Calculated properties

calcium carbonate-IIIb(010), 12.1 Å film
functional: HSE06
electron affinity: 1.13 eV